Relaxed structures from a DFT study of Mo(N(CH3)2)4 adsorbed on Mo(321) precovered with 10.8 O per nm²

They can include metastable forms and reference structures, such as a clean host or a free molecule. Learned potentials proposed many of the starting structures, and made any amorphous part.

A slab (C8H24Mo100N4O18, net moment 0.5 μB), relaxed in rev-vdW-DF2 with the first 45 atoms held:
154
Lattice="13.6343 0 0 -5.9991 12.2436 0 0 0 30" pbc="T T F"
Mo 0 0 6
Mo 2.363 1.36 6
Mo 4.727 2.721 6
Mo 7.09 4.081 6
Mo 9.453 5.442 6
Mo -1.818 6.802 6
Mo 0.545 8.162 6
Mo 2.909 9.523 6
Mo 5.272 10.883 6
Mo 9.271 0.291 6.841
Mo 11.635 1.652 6.841
Mo 0.364 3.012 6.841
Mo 2.727 4.373 6.841
Mo 5.09 5.733 6.841
Mo 7.453 7.093 6.841
Mo -3.818 8.454 6.841
Mo -1.454 9.814 6.841
Mo 0.909 11.175 6.841
Mo 4.908 0.583 7.683
Mo 7.272 1.943 7.683
Mo 9.635 3.304 7.683
Mo -1.636 4.664 7.683
Mo 0.727 6.025 7.683
Mo 3.09 7.385 7.683
Mo 5.454 8.745 7.683
Mo 7.817 10.106 7.683
Mo -3.454 11.466 7.683
Mo 0.545 0.875 8.525
Mo 2.909 2.235 8.525
Mo 5.272 3.595 8.525
Mo 7.635 4.956 8.525
Mo 9.998 6.316 8.525
Mo -1.272 7.677 8.525
Mo 1.091 9.037 8.525
Mo 3.454 10.397 8.525
Mo 5.817 11.758 8.525
Mo 9.817 1.166 9.366
Mo 12.18 2.526 9.366
Mo 0.909 3.887 9.366
Mo 3.272 5.247 9.366
Mo 5.636 6.608 9.366
Mo 7.999 7.968 9.366
Mo -3.272 9.328 9.366
Mo -0.909 10.689 9.366
Mo 1.454 12.049 9.366
Mo 3.101 0.114 10.213
Mo 5.461 1.48 10.197
Mo 7.834 2.827 10.194
Mo 10.199 4.182 10.213
Mo -1.07 5.551 10.213
Mo 1.283 6.918 10.216
Mo 3.645 8.273 10.199
Mo 6.009 9.639 10.215
Mo -5.256 10.982 10.217
Mo 12.41 0.412 11.044
Mo 1.14 1.773 11.04
Mo 3.51 3.151 11.045
Mo 5.87 4.498 11.021
Mo 8.235 5.86 11.05
Mo -3.04 7.213 11.048
Mo -0.678 8.591 11.047
Mo 1.678 9.948 11.034
Mo 4.038 11.306 11.054
Mo 8.023 0.678 11.9
Mo 10.365 2.042 11.93
Mo -0.88 3.378 11.936
Mo 1.479 4.76 11.947
Mo 3.836 6.135 11.895
Mo 6.212 7.493 11.911
Mo 8.577 8.838 11.929
Mo -2.702 10.204 11.944
Mo -0.353 11.583 11.924
Mo 6.087 2.396 12.733
Mo 3.691 1.067 12.76
Mo 8.456 3.771 12.764
Mo 10.847 5.098 12.768
Mo -0.481 6.497 12.773
Mo 1.873 7.878 12.761
Mo 4.236 9.232 12.772
Mo 6.65 10.548 12.773
Mo -4.672 11.938 12.773
Mo 12.997 1.255 13.531
Mo 1.76 2.62 13.485
Mo 4.126 4.044 13.509
Mo 6.392 5.312 13.492
Mo -2.448 8.044 13.507
Mo -0.05 9.473 13.494
Mo 2.186 10.861 13.541
Mo 4.689 12.097 13.54
Mo 8.883 6.664 13.564
Mo 10.796 2.665 14.344
Mo 4.221 6.929 14.289
Mo 6.631 8.15 14.298
Mo 6.011 0.1 14.436
Mo -0.475 4.13 14.438
O 8.124 4.957 14.424
Mo 1.802 5.499 14.448
Mo 8.95 9.548 14.446
O 3.938 10.42 14.415
Mo -2.363 10.953 14.422
Mo 8.418 1.56 14.478
O 6.43 2.026 14.697
O 11.227 4.59 14.728
O 2.304 7.415 14.738
O 4.091 0.631 14.753
O -0.113 6.077 14.769
O 7.035 10.056 14.762
O -4.274 11.482 14.772
O -0.967 2.334 15.225
O 1.345 3.658 15.165
O 3.603 5.067 15.166
O 5.941 6.496 15.152
O 8.451 7.793 15.249
O -2.846 9.126 15.167
O -0.56 10.51 15.176
O 10.2 0.94 15.303
O 1.77 11.913 15.375
H 9.161 4.407 16.413
H 5.236 9.586 16.44
H 6.828 3.849 16.451
H 3.126 8.725 16.483
N 8.405 2.42 16.571
H 10.422 3.142 16.588
H 1.73 9.802 16.65
C 9.404 3.444 16.888
H 6.314 2.233 17.002
C 7.123 2.969 17.048
Mo 8.969 0.285 17.107
C 2.692 9.527 17.1
H 11.737 1.752 17.164
N 3.595 10.66 17.186
C 4.969 10.212 17.312
H 0.274 11.064 17.257
H 5.671 11.055 17.335
H 5.356 0.154 18.01
H 9.464 3.593 17.985
H 7.24 3.306 18.093
H 2.502 9.115 18.111
C 0.22 11.713 18.134
C 11.594 1.478 18.212
H 5.1 9.59 18.218
N 7.449 0.227 18.331
N 10.355 0.736 18.42
H 12.458 0.856 18.51
H 11.622 2.392 18.834
H 0.013 11.087 19.023
C 7.341 1.034 19.543
H 6.433 1.662 19.515
C 10.394 0.065 19.718
H 8.212 1.687 19.666
H 5.299 11.68 19.803
H 3.512 11.675 19.862
H 7.255 0.376 20.429
H 10.438 0.811 20.533

A slab (C8H24Mo100N4O18, net moment 0.9 μB), relaxed in rev-vdW-DF2 with the first 45 atoms held:
154
Lattice="13.6343 0 0 -5.9991 12.2436 0 0 0 30" pbc="T T F"
Mo 0 0 6
Mo 2.363 1.36 6
Mo 4.727 2.721 6
Mo 7.09 4.081 6
Mo 9.453 5.442 6
Mo -1.818 6.802 6
Mo 0.545 8.162 6
Mo 2.909 9.523 6
Mo 5.272 10.883 6
Mo 9.271 0.291 6.841
Mo 11.635 1.652 6.841
Mo 0.364 3.012 6.841
Mo 2.727 4.373 6.841
Mo 5.09 5.733 6.841
Mo 7.453 7.093 6.841
Mo -3.818 8.454 6.841
Mo -1.454 9.814 6.841
Mo 0.909 11.175 6.841
Mo 4.908 0.583 7.683
Mo 7.272 1.943 7.683
Mo 9.635 3.304 7.683
Mo -1.636 4.664 7.683
Mo 0.727 6.025 7.683
Mo 3.09 7.385 7.683
Mo 5.454 8.745 7.683
Mo 7.817 10.106 7.683
Mo -3.454 11.466 7.683
Mo 0.545 0.875 8.525
Mo 2.909 2.235 8.525
Mo 5.272 3.595 8.525
Mo 7.635 4.956 8.525
Mo 9.998 6.316 8.525
Mo -1.272 7.677 8.525
Mo 1.091 9.037 8.525
Mo 3.454 10.397 8.525
Mo 5.817 11.758 8.525
Mo 9.817 1.166 9.366
Mo 12.18 2.526 9.366
Mo 0.909 3.887 9.366
Mo 3.272 5.247 9.366
Mo 5.636 6.608 9.366
Mo 7.999 7.968 9.366
Mo -3.272 9.328 9.366
Mo -0.909 10.689 9.366
Mo 1.454 12.049 9.366
Mo 3.104 0.117 10.215
Mo 5.464 1.476 10.201
Mo 7.833 2.823 10.211
Mo 10.2 4.18 10.216
Mo -1.078 5.553 10.214
Mo 1.28 6.918 10.214
Mo 3.641 8.267 10.193
Mo 6.008 9.628 10.209
Mo -5.253 10.985 10.214
Mo 12.411 0.404 11.046
Mo 3.496 3.145 11.038
Mo 5.856 4.497 11.046
Mo -0.677 8.595 11.049
Mo 1.68 9.942 11.023
Mo 1.139 1.779 11.05
Mo 8.232 5.852 11.059
Mo -3.041 7.21 11.05
Mo 4.047 11.296 11.051
Mo 8.037 0.686 11.893
Mo 10.395 2.034 11.924
Mo -0.873 3.385 11.94
Mo 1.453 4.781 11.932
Mo 3.839 6.135 11.898
Mo 6.207 7.496 11.896
Mo 8.58 8.838 11.921
Mo -2.7 10.209 11.947
Mo -0.337 11.591 11.903
Mo 3.705 1.063 12.764
Mo 6.103 2.413 12.778
Mo 8.491 3.715 12.785
Mo 10.845 5.093 12.774
Mo -0.489 6.507 12.786
Mo 1.868 7.882 12.759
Mo 4.252 9.225 12.759
Mo 6.662 10.547 12.757
Mo -4.663 11.945 12.775
Mo 12.994 1.251 13.531
Mo 1.76 2.653 13.508
Mo 3.995 4.023 13.517
Mo 6.433 5.286 13.528
Mo -2.44 8.049 13.496
Mo -0.051 9.509 13.512
Mo 2.198 10.836 13.531
Mo 8.867 6.647 13.566
Mo 4.691 12.085 13.566
Mo 6.106 0.157 14.339
Mo 8.492 1.45 14.346
Mo 10.817 2.657 14.349
Mo 4.225 6.918 14.296
Mo 6.629 8.129 14.282
O 5.702 3.593 14.415
O 8.192 4.936 14.422
Mo -4.661 9.546 14.431
O 3.95 10.394 14.413
Mo -2.355 10.949 14.439
Mo -0.513 4.129 14.454
Mo 1.798 5.537 14.457
O 4.161 0.612 14.731
O 2.313 7.446 14.743
O 7.048 10.034 14.728
O 11.189 4.581 14.773
O -0.129 6.073 14.781
O -4.272 11.488 14.77
O -0.948 2.315 15.23
O 1.305 3.703 15.184
O 3.558 5.13 15.217
O 5.944 6.512 15.179
O 8.459 7.796 15.237
O -2.837 9.115 15.168
O -0.572 10.514 15.184
O 1.807 11.879 15.332
O 10.242 0.97 15.385
H 5.876 2.764 16.225
N 7.889 2.081 16.409
H 9.377 3.618 16.518
H 7.712 4.201 16.531
H 3.971 8.815 16.45
H 5.855 10.137 16.475
H 6.038 1.007 16.57
H 2.36 9.504 16.719
C 6.462 2.011 16.767
C 8.367 3.391 16.885
Mo 9.013 0.251 17.102
C 3.38 9.469 17.12
H 11.036 2.577 17.182
H 0.686 10.566 17.193
N 3.983 10.786 17.195
C 5.427 10.688 17.325
H 5.897 11.68 17.345
H 6.328 2.181 17.849
H 8.383 3.41 17.992
H 3.36 8.995 18.122
C 11.107 2.193 18.202
H 5.689 10.136 18.25
C 0.587 11.038 18.175
H -0.436 11.456 18.241
N 10.212 1.065 18.411
H 12.156 1.883 18.367
N 1.579 12.085 18.376
H 10.882 3.013 18.909
H 0.677 10.262 18.959
C 7.295 0.574 19.604
H 6.249 0.931 19.618
C 10.472 0.453 19.712
H 7.958 1.439 19.715
H 11.538 0.177 19.796
H 3.862 11.797 19.849
H 10.254 1.166 20.528
H 1.419 12.154 20.482

A slab (C8H24Mo100N4O18, net moment 0.8 μB), relaxed in rev-vdW-DF2 with the first 45 atoms held:
154
Lattice="13.6343 0 0 -5.9991 12.2436 0 0 0 30" pbc="T T F"
Mo 0 0 6
Mo 2.363 1.36 6
Mo 4.727 2.721 6
Mo 7.09 4.081 6
Mo 9.453 5.442 6
Mo -1.818 6.802 6
Mo 0.545 8.162 6
Mo 2.909 9.523 6
Mo 5.272 10.883 6
Mo 9.271 0.291 6.841
Mo 11.635 1.652 6.841
Mo 0.364 3.012 6.841
Mo 2.727 4.373 6.841
Mo 5.09 5.733 6.841
Mo 7.453 7.093 6.841
Mo -3.818 8.454 6.841
Mo -1.454 9.814 6.841
Mo 0.909 11.175 6.841
Mo 4.908 0.583 7.683
Mo 7.272 1.943 7.683
Mo 9.635 3.304 7.683
Mo -1.636 4.664 7.683
Mo 0.727 6.025 7.683
Mo 3.09 7.385 7.683
Mo 5.454 8.745 7.683
Mo 7.817 10.106 7.683
Mo -3.454 11.466 7.683
Mo 0.545 0.875 8.525
Mo 2.909 2.235 8.525
Mo 5.272 3.595 8.525
Mo 7.635 4.956 8.525
Mo 9.998 6.316 8.525
Mo -1.272 7.677 8.525
Mo 1.091 9.037 8.525
Mo 3.454 10.397 8.525
Mo 5.817 11.758 8.525
Mo 9.817 1.166 9.366
Mo 12.18 2.526 9.366
Mo 0.909 3.887 9.366
Mo 3.272 5.247 9.366
Mo 5.636 6.608 9.366
Mo 7.999 7.968 9.366
Mo -3.272 9.328 9.366
Mo -0.909 10.689 9.366
Mo 1.454 12.049 9.366
Mo 3.101 0.116 10.22
Mo 5.466 1.474 10.211
Mo 7.831 2.824 10.196
Mo 10.198 4.186 10.21
Mo -1.07 5.554 10.213
Mo 1.284 6.921 10.217
Mo 3.647 8.273 10.198
Mo 6.017 9.636 10.214
Mo -5.252 10.982 10.219
Mo 12.418 0.41 11.038
Mo 1.142 1.777 11.043
Mo 3.503 3.155 11.047
Mo 5.862 4.495 11.022
Mo 1.677 9.95 11.035
Mo 8.233 5.854 11.055
Mo -3.042 7.213 11.05
Mo -0.68 8.594 11.051
Mo 4.047 11.3 11.055
Mo 8.036 0.677 11.917
Mo 10.384 2.053 11.903
Mo -0.876 3.392 11.931
Mo 1.475 4.768 11.95
Mo 3.837 6.136 11.895
Mo 6.218 7.489 11.91
Mo 8.58 8.834 11.936
Mo -2.706 10.207 11.947
Mo -0.358 11.583 11.936
Mo 6.06 2.419 12.749
Mo 3.69 1.078 12.78
Mo 8.446 3.772 12.752
Mo 10.84 5.096 12.764
Mo -0.486 6.499 12.78
Mo 1.873 7.871 12.764
Mo 4.25 9.213 12.762
Mo 6.664 10.542 12.776
Mo -4.671 11.944 12.786
Mo 12.993 1.269 13.514
Mo 1.753 2.633 13.495
Mo 4.113 4.056 13.518
Mo 6.387 5.302 13.501
Mo -2.451 8.049 13.503
Mo -0.052 9.471 13.511
Mo 2.189 10.792 13.536
Mo 4.709 12.077 13.52
Mo 8.886 6.654 13.576
Mo 8.416 1.454 14.303
Mo 10.788 2.689 14.305
Mo 4.219 6.93 14.293
Mo 6.638 8.142 14.293
Mo -0.5 4.143 14.448
O 8.123 4.942 14.423
O 3.947 10.412 14.422
Mo -2.37 10.961 14.429
Mo 5.986 0.095 14.453
Mo 1.788 5.514 14.46
Mo 8.942 9.541 14.457
O 6.519 2.006 14.74
O 4.064 0.643 14.78
O 11.196 4.595 14.758
O -0.126 6.088 14.786
O 2.312 7.428 14.751
O 7.017 10.044 14.783
O -4.283 11.478 14.794
O 10.159 1.022 15.169
O -0.99 2.339 15.211
O 1.321 3.669 15.174
O 3.588 5.076 15.181
O 5.945 6.487 15.154
O -2.849 9.121 15.174
O -0.568 10.514 15.186
O 1.748 11.911 15.218
O 8.446 7.779 15.263
H 4.626 8.577 16.291
H 12.181 0.238 16.495
H -5.794 11.831 16.598
H 4.606 10.139 17.115
C 13.047 0.096 17.163
H -3.275 8.071 17.271
C 4.65 9.059 17.297
H -2.779 10.458 17.331
H 5.932 6.661 17.403
H -0.236 1.098 17.467
H 3.736 8.738 17.832
H 8.889 7.449 18.019
N 5.842 8.685 18.033
H -3.969 11.599 18.016
C -3.962 8.214 18.12
N -4.539 9.558 18.077
C -3.521 10.604 18.136
C 5.942 7.261 18.328
N 6.641 11.56 18.33
H 10.683 0.101 18.425
Mo 7.274 9.819 18.709
H 6.885 7.034 18.854
H 5.108 6.937 18.979
H -3.402 8.053 19.062
H -2.972 10.569 19.097
C 5.562 12.207 19.079
H 11.883 0.962 19.425
H 5.273 11.597 19.945
N 7.366 9.841 20.658
H -5.633 11.857 20.743
H 6.809 7.823 20.942
C 7.862 10.992 21.404
C 7.181 8.681 21.516
H -4.802 10.768 21.888
H 8.126 8.388 22.012
H 7.15 11.274 22.204
H 6.443 8.901 22.31

A slab (C8H24Mo100N4O18), relaxed in rev-vdW-DF2 with the first 45 atoms held:
154
Lattice="13.6343 0 0 -5.9991 12.2436 0 0 0 30" pbc="T T F"
Mo 0 0 6
Mo 2.363 1.36 6
Mo 4.727 2.721 6
Mo 7.09 4.081 6
Mo 9.453 5.442 6
Mo -1.818 6.802 6
Mo 0.545 8.162 6
Mo 2.909 9.523 6
Mo 5.272 10.883 6
Mo 9.271 0.291 6.841
Mo 11.635 1.652 6.841
Mo 0.364 3.012 6.841
Mo 2.727 4.373 6.841
Mo 5.09 5.733 6.841
Mo 7.453 7.093 6.841
Mo -3.818 8.454 6.841
Mo -1.454 9.814 6.841
Mo 0.909 11.175 6.841
Mo 4.908 0.583 7.683
Mo 7.272 1.943 7.683
Mo 9.635 3.304 7.683
Mo -1.636 4.664 7.683
Mo 0.727 6.025 7.683
Mo 3.09 7.385 7.683
Mo 5.454 8.745 7.683
Mo 7.817 10.106 7.683
Mo -3.454 11.466 7.683
Mo 0.545 0.875 8.525
Mo 2.909 2.235 8.525
Mo 5.272 3.595 8.525
Mo 7.635 4.956 8.525
Mo 9.998 6.316 8.525
Mo -1.272 7.677 8.525
Mo 1.091 9.037 8.525
Mo 3.454 10.397 8.525
Mo 5.817 11.758 8.525
Mo 9.817 1.166 9.366
Mo 12.18 2.526 9.366
Mo 0.909 3.887 9.366
Mo 3.272 5.247 9.366
Mo 5.636 6.608 9.366
Mo 7.999 7.968 9.366
Mo -3.272 9.328 9.366
Mo -0.909 10.689 9.366
Mo 1.454 12.049 9.366
Mo 3.089 0.104 10.216
Mo 5.466 1.455 10.243
Mo 7.789 2.804 10.206
Mo 10.171 4.176 10.18
Mo -1.086 5.55 10.208
Mo 1.284 6.911 10.216
Mo 3.62 8.256 10.185
Mo 5.995 9.623 10.195
Mo -5.248 11.005 10.158
Mo 12.39 0.439 11.002
Mo 1.11 1.789 11.015
Mo 3.507 3.142 11.05
Mo 3.983 11.285 11.033
Mo 5.869 4.469 11.056
Mo 8.174 5.828 11.101
Mo -3.072 7.183 11.081
Mo -0.732 8.567 11.082
Mo 1.652 9.935 11.084
Mo 6.168 7.448 11.845
Mo 10.356 2.054 11.861
Mo -0.906 3.434 11.921
Mo 1.456 4.805 11.921
Mo 3.86 6.119 11.928
Mo 8.523 8.799 11.871
Mo -2.775 10.201 11.944
Mo -0.366 11.587 11.941
Mo 8.027 0.656 11.992
Mo 6.639 10.601 12.55
Mo 3.589 1.05 12.714
Mo 8.369 3.632 12.741
Mo 10.7 5.005 12.713
Mo 4.28 9.142 12.706
Mo -0.48 6.471 12.825
Mo 1.947 7.85 12.763
Mo -4.78 11.909 12.785
Mo 6.088 2.419 12.863
Mo 12.925 1.421 13.514
Mo 1.649 2.723 13.51
Mo 4.053 4.031 13.454
Mo -0.184 9.42 13.522
Mo 4.63 12.176 13.536
Mo 8.539 6.55 13.617
Mo -2.637 7.901 13.688
Mo 2.24 10.719 13.695
Mo 6.248 5.354 13.914
O 5.407 10.178 14.116
O 9.379 4.636 14.245
O -1.933 5.89 14.195
Mo 8.896 9.516 14.197
Mo 10.615 2.787 14.448
Mo 4.242 6.93 14.443
O -0.764 7.81 14.448
Mo 6.606 8.447 14.376
O 1.53 8.974 14.443
Mo -0.295 12.208 14.436
Mo -0.665 4.236 14.546
Mo 1.874 5.552 14.479
Mo -2.528 10.923 14.465
O 3.846 0.648 14.737
Mo 8.299 1.076 14.748
O 6.369 1.831 14.803
O -4.428 11.46 14.774
O 11.579 1.083 14.946
O 2.677 3.794 14.903
O 0.275 2.517 14.972
O 3.507 11.71 15.041
O -0.792 10.445 15.225
O -3.047 9.149 15.281
O 1.306 11.72 15.379
H 3.535 8.665 15.485
O 9.273 2.199 15.804
O 11.62 3.802 15.801
O 0.569 5.422 15.756
H 4.961 3.025 16.032
H 9.875 6.602 15.967
N 6.201 4.75 16.064
H 8.292 4.3 16.174
Mo 6.46 6.892 16.308
H 4.912 10.16 16.33
H 4.097 4.546 16.377
H 7.185 2.942 16.497
C 5.023 4 16.541
C 3.435 8.184 16.501
N 6.8 9.136 16.456
C 7.347 4.013 16.632
H 2.383 7.888 16.635
N 4.341 7.038 16.665
H 6.288 11.189 16.677
H 8.901 8.872 16.828
C 5.852 10.194 16.873
H 8.32 10.566 16.89
C 9.604 6.458 17.023
C 8.069 9.517 17.122
N 8.18 6.64 17.209
H 3.668 9.002 17.197
H 9.919 5.436 17.305
H 5.128 3.782 17.621
H -3.45 7.177 17.632
H 7.399 4.184 17.723
H 2.941 5.936 17.856
C 3.941 6.399 17.94
H 5.665 10.118 17.962
H 7.954 9.456 18.221
H 4.654 5.633 18.255
C 7.796 6.624 18.612
H 6.706 6.819 18.731
H 3.894 7.174 18.725
H 8.009 5.65 19.089
H 8.322 7.415 19.177

A slab (C8H24Mo100N4O18), relaxed in rev-vdW-DF2 with the first 45 atoms held:
154
Lattice="13.6343 0 0 -5.9991 12.2436 0 0 0 30" pbc="T T F"
Mo 0 0 6
Mo 2.363 1.36 6
Mo 4.727 2.721 6
Mo 7.09 4.081 6
Mo 9.453 5.442 6
Mo -1.818 6.802 6
Mo 0.545 8.162 6
Mo 2.909 9.523 6
Mo 5.272 10.883 6
Mo 9.271 0.291 6.841
Mo 11.635 1.652 6.841
Mo 0.364 3.012 6.841
Mo 2.727 4.373 6.841
Mo 5.09 5.733 6.841
Mo 7.453 7.093 6.841
Mo -3.818 8.454 6.841
Mo -1.454 9.814 6.841
Mo 0.909 11.175 6.841
Mo 4.908 0.583 7.683
Mo 7.272 1.943 7.683
Mo 9.635 3.304 7.683
Mo -1.636 4.664 7.683
Mo 0.727 6.025 7.683
Mo 3.09 7.385 7.683
Mo 5.454 8.745 7.683
Mo 7.817 10.106 7.683
Mo -3.454 11.466 7.683
Mo 0.545 0.875 8.525
Mo 2.909 2.235 8.525
Mo 5.272 3.595 8.525
Mo 7.635 4.956 8.525
Mo 9.998 6.316 8.525
Mo -1.272 7.677 8.525
Mo 1.091 9.037 8.525
Mo 3.454 10.397 8.525
Mo 5.817 11.758 8.525
Mo 9.817 1.166 9.366
Mo 12.18 2.526 9.366
Mo 0.909 3.887 9.366
Mo 3.272 5.247 9.366
Mo 5.636 6.608 9.366
Mo 7.999 7.968 9.366
Mo -3.272 9.328 9.366
Mo -0.909 10.689 9.366
Mo 1.454 12.049 9.366
Mo 3.09 0.104 10.178
Mo 5.454 1.462 10.181
Mo 7.821 2.822 10.2
Mo 10.186 4.194 10.211
Mo -1.085 5.548 10.186
Mo 1.254 6.889 10.207
Mo 3.622 8.255 10.192
Mo 5.99 9.617 10.197
Mo -5.27 10.976 10.191
Mo -3.088 7.211 11.046
Mo 12.38 0.391 11.071
Mo 1.125 1.77 11.079
Mo 3.447 3.117 11.057
Mo 5.819 4.482 11.07
Mo 8.169 5.844 11.065
Mo -0.721 8.567 11.05
Mo 1.643 9.919 11.055
Mo 4.004 11.28 11.069
Mo 7.982 0.683 11.946
Mo 10.365 2.039 11.898
Mo -0.89 3.392 11.899
Mo 1.395 4.738 11.934
Mo 3.773 6.103 11.91
Mo 6.134 7.471 11.943
Mo 8.514 8.839 11.916
Mo -2.725 10.219 11.905
Mo -0.373 11.584 11.895
Mo 3.639 1.049 12.724
Mo 6.029 2.392 12.727
Mo 8.396 3.71 12.748
Mo 10.8 5.109 12.674
Mo 1.813 7.836 12.732
Mo 6.569 10.487 12.744
Mo -4.699 11.908 12.698
Mo -0.596 6.47 12.777
Mo 4.196 9.143 12.755
Mo 12.842 1.228 13.53
Mo 3.696 3.949 13.65
Mo 6.185 5.341 13.634
Mo 8.634 6.693 13.612
Mo -2.684 8.13 13.557
Mo -0.317 9.426 13.639
Mo 2.031 10.776 13.641
Mo 4.393 12.14 13.644
Mo 1.55 2.566 14.105
O 7.079 3.32 14.244
O 9.576 4.639 14.236
O 5.242 10.141 14.242
O 7.663 11.484 14.235
Mo 5.838 0.092 14.331
O 2.396 0.516 14.289
O 4.779 1.885 14.28
Mo 10.66 2.805 14.331
O 0.489 7.473 14.301
O 2.896 8.714 14.264
Mo -2.586 10.932 14.383
Mo 8.209 1.443 14.546
Mo -0.498 4.109 14.458
Mo 1.543 5.634 14.468
Mo 3.976 6.835 14.474
Mo 8.722 9.615 14.455
Mo 6.356 8.217 14.58
O 11.471 1.065 14.979
O 4.733 5.045 15.024
O 7.211 6.462 15.039
O 9.599 7.879 15.009
O -1.763 9.264 15.053
O 0.591 10.657 15.066
O 2.977 11.922 15.068
O 9.259 2.38 15.74
O 4.949 7.766 15.832
O 7.441 9.246 15.809
H -1.164 6.589 15.968
H -2.762 5.823 16.156
H 3.425 1.111 16.313
N 1.696 2.326 16.296
H -0.21 1.36 16.445
H 1.19 0.274 16.49
H 3.768 2.84 16.469
N -1.129 4.513 16.478
C -1.736 5.865 16.558
N 2.128 6.004 16.598
H 0.63 7.538 16.602
Mo 0.983 4.249 16.711
C 0.813 1.256 16.825
C 3.069 2.05 16.771
H 10.622 3.679 16.978
H 2.268 8.073 17.033
H 11.976 2.537 17.103
C 1.537 7.255 17.145
H 3.719 4.69 17.175
C 11.679 3.577 17.274
H 4.12 6.402 17.27
C 3.309 5.674 17.437
H -1.802 6.235 17.595
H 0.804 1.274 17.929
H 3.091 1.911 17.864
H 1.305 7.127 18.216
H 11.746 3.787 18.351
H 3.025 5.708 18.498
N 0.665 4.354 18.716
H 2.537 3.355 18.937
H -1.057 5.549 19.06
C 1.722 3.774 19.539
C -0.251 5.051 19.601
H 1.316 2.957 20.166
H 2.17 4.521 20.224
H 0.288 5.826 20.183
H -0.703 4.358 20.338

A slab (C8H24Mo100N4O18), relaxed in rev-vdW-DF2 with the first 45 atoms held:
154
Lattice="13.6343 0 0 -5.9991 12.2436 0 0 0 30" pbc="T T F"
Mo 0 0 6
Mo 2.363 1.36 6
Mo 4.727 2.721 6
Mo 7.09 4.081 6
Mo 9.453 5.442 6
Mo -1.818 6.802 6
Mo 0.545 8.162 6
Mo 2.909 9.523 6
Mo 5.272 10.883 6
Mo 9.271 0.291 6.841
Mo 11.635 1.652 6.841
Mo 0.364 3.012 6.841
Mo 2.727 4.373 6.841
Mo 5.09 5.733 6.841
Mo 7.453 7.093 6.841
Mo -3.818 8.454 6.841
Mo -1.454 9.814 6.841
Mo 0.909 11.175 6.841
Mo 4.908 0.583 7.683
Mo 7.272 1.943 7.683
Mo 9.635 3.304 7.683
Mo -1.636 4.664 7.683
Mo 0.727 6.025 7.683
Mo 3.09 7.385 7.683
Mo 5.454 8.745 7.683
Mo 7.817 10.106 7.683
Mo -3.454 11.466 7.683
Mo 0.545 0.875 8.525
Mo 2.909 2.235 8.525
Mo 5.272 3.595 8.525
Mo 7.635 4.956 8.525
Mo 9.998 6.316 8.525
Mo -1.272 7.677 8.525
Mo 1.091 9.037 8.525
Mo 3.454 10.397 8.525
Mo 5.817 11.758 8.525
Mo 9.817 1.166 9.366
Mo 12.18 2.526 9.366
Mo 0.909 3.887 9.366
Mo 3.272 5.247 9.366
Mo 5.636 6.608 9.366
Mo 7.999 7.968 9.366
Mo -3.272 9.328 9.366
Mo -0.909 10.689 9.366
Mo 1.454 12.049 9.366
Mo 3.074 0.099 10.173
Mo 5.455 1.46 10.192
Mo 7.824 2.822 10.2
Mo 10.194 4.196 10.206
Mo -1.081 5.55 10.178
Mo 1.264 6.894 10.226
Mo 3.622 8.266 10.197
Mo 5.979 9.62 10.202
Mo -5.289 10.969 10.201
Mo 3.454 3.116 11.037
Mo -0.728 8.568 11.046
Mo 12.39 0.392 11.068
Mo 1.129 1.761 11.08
Mo 5.83 4.476 11.074
Mo 8.181 5.845 11.057
Mo -3.094 7.212 11.057
Mo 1.638 9.927 11.063
Mo 4 11.282 11.072
Mo 7.982 0.698 11.949
Mo 10.367 2.046 11.898
Mo -0.882 3.386 11.895
Mo 1.405 4.723 11.914
Mo 3.796 6.09 11.882
Mo 6.143 7.476 11.914
Mo 8.492 8.845 11.944
Mo -2.734 10.218 11.887
Mo -0.403 11.586 11.9
Mo 3.614 1.029 12.719
Mo 8.393 3.714 12.738
Mo 10.822 5.11 12.669
Mo 1.825 7.856 12.748
Mo -4.691 11.84 12.75
Mo 6.025 2.349 12.751
Mo -0.567 6.458 12.766
Mo 4.178 9.186 12.793
Mo 6.533 10.499 12.771
Mo 12.85 1.235 13.508
Mo 6.231 5.269 13.636
Mo 8.665 6.63 13.623
Mo -2.719 8.195 13.562
Mo -0.273 9.424 13.615
Mo 2.023 10.924 13.593
Mo 4.404 12.211 13.603
Mo 3.635 3.872 13.669
O 4.659 1.985 14.23
Mo 1.574 2.555 14.231
O 9.57 4.685 14.22
O 2.367 0.549 14.296
Mo 10.665 2.852 14.337
O 7.061 3.377 14.251
Mo 4.011 6.683 14.269
O 0.497 7.466 14.287
Mo 6.44 8.154 14.345
O 3.05 8.432 14.348
O 7.629 11.42 14.264
O 5.362 9.874 14.361
Mo -2.54 10.971 14.441
Mo 5.753 0.077 14.51
Mo -0.495 4.071 14.497
Mo 1.465 5.606 14.511
Mo 8.17 1.518 14.643
Mo 8.716 9.57 14.562
O 11.476 1.108 14.952
O 4.756 4.966 15.006
O 9.568 7.823 15.039
O -1.69 9.234 15.017
O 0.624 10.617 15.038
O 3.02 11.987 15.044
O 7.203 6.466 15.053
O 9.326 2.484 15.747
O 6.725 1.049 15.836
O -3.891 10.518 15.824
H -1.606 6.235 15.971
H 0.051 1.144 16.446
H 3.695 1.378 16.419
N 1.816 2.352 16.375
H 3.796 3.135 16.614
N -1.177 4.227 16.551
H 10.634 5.311 16.561
N 1.861 6.085 16.599
H 1.57 0.267 16.7
C -1.926 5.498 16.722
H 0.064 7.253 16.682
Mo 0.947 4.203 16.768
H 1.571 8.172 16.811
C 1.037 1.207 16.92
C 3.202 2.249 16.883
H 12.088 2.159 16.943
H 3.737 7.04 16.87
H 3.798 5.27 17.02
C 1.071 7.234 17.108
C 3.186 6.151 17.245
C 11.824 3.141 17.348
H 10.73 3.23 17.287
H -1.789 5.942 17.721
H 0.917 1.312 18.013
H 3.204 2.096 17.974
H 1.007 7.188 18.209
H 3.084 6.281 18.335
H -1.511 3.177 18.402
H 2.814 3.963 18.849
N 0.717 4.351 18.781
H -1.27 4.947 19.254
C 1.968 4.184 19.514
C -0.298 4.786 19.724
H 2.23 5.088 20.1
H 1.887 3.342 20.229
H 0.001 5.736 20.212
H -0.431 4.04 20.534
